We ran DFT-PBE on the (110) surface of W (Im-3m) (9.0 Å film) and found that its work function Φ is 4.84 eV. When the (110) surface of W (Im-3m) is measured, the work function is 5.1 eV (single crystal, (110) face, relative to W foil reference taken as 4.55 eV).

When the (001) surface of ZrGe (Pnma) (10.8 Å film) is calculated with AM05, the work function Φ is 3.78 eV.

We ran DFT-PBE on a neutral Se vacancy (site 1 of 3) in a sheet of TaSn2S3Se3 (27-atom cell) (remark: doubtful) and found that its work function Φ is 5.34 eV.

We ran DFT-r2SCAN on an isolated sheet of tungsten(IV) telluride and found that its work function Φ is 4.49 eV.

When the Cu3Au-type HfRh3 (111) surface (6.8 Å film) is calculated with RPBE, the work function Φ is 4.60 eV.

We ran DFT-PBEsol on a neutral vacancy on the antimony sublattice (6-fold site) in a sheet of diantimony triselenide (30-atom cell) and found that its work function Φ is 5.21 eV.

When the (110) surface of AuInSn2 (P4/mmm) (7.3 Å film) is calculated with DFT-r2SCAN, the work function Φ is 4.22 eV.

We ran DFT-PBEsol on the marcasite-type ruthenium diantimonide (010) surface (Pnnm) (16.7 Å film) and found that its work function Φ is 4.70 eV.

When the LiFeP (100) surface (P4/nmm) (9.1 Å film) is calculated with DFT-r2SCAN (remark: doubtful), the work function Φ is 4.33 eV.

We ran DFT-r2SCAN on the (001) surface of CoWP (Pnma) (6.7 Å film) and found that its work function Φ is 4.26 eV.

When the MoGeSi (110) surface (I4mm) (9.2 Å film) is calculated with DFT-PBE, the work function Φ is 4.23 eV.

When the omega-phase titanium (10-10) surface (10.6 Å film) is calculated with rev-vdW-DF2, the work function Φ is 3.60 eV. When Ti (P63/mmc) is measured, the work function is 4.3 eV (typical literature value).

We ran DFT-PBEsol on the B20 cobalt monogermanide (001) surface (6.8 Å film) and found that its work function Φ is 4.59 eV.

We ran DFT-PBE on the VNiSi (110) surface (F-43m) (7.8 Å film) and found that its work function Φ is 4.77 eV.

When the LiPd2Cu (110) surface (Fm-3m) (8.5 Å film) is calculated with DFT-PBE, the work function Φ is 4.46 eV.

When a (0001) film of Zr (about 8 Å thick, with Fe for the outermost Zr) is calculated with DFT-PBE, the work function Φ is 4.24 eV.